{"compound": "(Ga, Mo) co-doped rutile TiO2 with 2 Ga and 1 Mo on Ti sites in 8 formula units", "system": "lowest arrangement found, stress-free, space group Imm2", "method": "r2SCAN+rVV10", "remark": "not checked against measurements", "maximum O displacement from the ideal position [Å]": 0.05}